{"compound": "ordered Cd0.5Zn0.5O", "space_group": "P3m1", "system": "uniaxial [1-100] strain of -1%", "method": "PBEsol+D3", "mean atomic volume [Å3/atom]": 13.8}
{"compound": "boron monoselenide", "space_group": "R-3m", "system": "pressure: 2 GPa", "method": "HSE06+D3", "computed bandgap [eV]": 2.47}
{"compound": "TiTa2VS8", "space_group": "P2/m", "system": "on the lattice of HfTa2VS8", "method": "HSE06+D3(BJ)", "DOS near EF (about ±0.4 eV) [states/eV per atom]": 0.215, "spin polarization ratio near the Fermi energy [%]": -4.39, "maximum local spin moment [Bohr magnetons]": 1.778}
{"compound": "K2NaLiPbO4", "space_group": "Cm", "method": "r²SCAN", "remark": "doubtful", "harmonic mean of the directional hole effective masses [m₀]": 3.852}
{"compound": "ordered Si0.125Ge0.875", "space_group": "P-4m2", "system": "pressure: 1.5 GPa", "method": "rSCAN", "electron effective mass m* [m₀]": 0.12}
{"compound": "α-Ta3Ge", "system": "biaxially strained by +1.5% in the (001) plane", "method": "r²SCAN", "DOS near EF (about ±0.4 eV) [states/eV per atom]": 0.600, "energy relative to the unstrained structure [meV/atom]": 9.148, "direction-averaged in-plane stress σip (positive for tension) [GPa]": 5.708}
{"compound": "La2NiHgO6", "space_group": "R-3", "method": "r²SCAN", "mean atomic volume [Å3/atom]": 13.1}
{"compound": "Al4ZrGeS10", "space_group": "Amm2", "system": "biaxially strained by +0.5% in the (100) plane", "method": "GGA-PBEsol", "mean atomic volume [Å3/atom]": 20.6}